Simulation summary

r2SCAN meta-GGA run on 3C-carborundum, B-C pair (B(Si)–C(Si)), charge-state-specific ground-state geometry (remark: not checked against measurements) finished: lowest principal elastic dipole moment at charge 0 (positive sign: defect expands the lattice) = -23.3 eV, P2 (q = 0), elastic dipole tensor eigenvalue with P1 ≤ P2 ≤ P3 (positive for expansion) = -22.3 eV, largest principal value of the elastic dipole tensor in charge state 0 (positive for lattice expansion) = -11.1 eV
r²SCAN + defect scattering theory run on AlCu (space group C2/m, #12), N-vacancy pair (N(i)–V(Cu)), V_Cu(4i) whose nearest neighbor is Al at 2.49 Å, β = 125° (remark: not checked against measurements) finished: isotropic average of the dilute-limit defect resistivity per at.% = 22.8 μΩ cm per at.%, specific residual resistivity along the a axis (dilute limit) = 27.1 μΩ cm per at.%, residual resistivity increase per at.% of defects along [010], dilute limit = 19.8 μΩ cm per at.%, dilute-limit defect resistivity per at.% for current along c = 20.0 μΩ cm per at.%